orthorhombic copper zinc silicon selenide was studied in DFT-r2SCAN, where its vibrational free energy F_vib at T = 50 K equals 31 meV per atom, its vibrational free energy F_vib at T = 100 K equals 27 meV per atom, its vibrational free energy F_vib at T = 200 K equals 7 meV per atom, its vibrational free energy F_vib at T = 298 K equals -24 meV per atom, its vibrational free energy F_vib at T = 600 K equals -162 meV per atom and its vibrational free energy F_vib at T = 1000 K equals -404 meV per atom. BaNd2NiO5 (space group Immm) was studied in r2SCAN+U, where its vibrational free energy F_vib at T = 50 K equals 49 meV per atom, its vibrational free energy F_vib at T = 100 K equals 46 meV per atom, its vibrational free energy F_vib at T = 200 K equals 32 meV per atom, its vibrational free energy F_vib at T = 298 K equals 10 meV per atom, its vibrational free energy F_vib at T = 600 K equals -99 meV per atom and its vibrational free energy F_vib at T = 1000 K equals -302 meV per atom. Within DFT-r2SCAN, Ag6TaF12 (space group R-3) is found to have a vibrational free energy F_vib at T = 50 K of 34 meV per atom, a vibrational free energy F_vib at T = 100 K of 28 meV per atom, a vibrational free energy F_vib at T = 200 K of 4 meV per atom, a vibrational free energy F_vib at T = 298 K of -30 meV per atom, a vibrational free energy F_vib at T = 600 K of -175 meV per atom and a vibrational free energy F_vib at T = 1000 K of -426 meV per atom. SrCuF4 (space group I4/mcm) was studied in DFT-r2SCAN, where its vibrational free energy F_vib at T = 50 K equals 45 meV per atom, its vibrational free energy F_vib at T = 100 K equals 43 meV per atom, its vibrational free energy F_vib at T = 200 K equals 29 meV per atom, its vibrational free energy F_vib at T = 298 K equals 6 meV per atom, its vibrational free energy F_vib at T = 600 K equals -106 meV per atom and its vibrational free energy F_vib at T = 1000 K equals -312 meV per atom.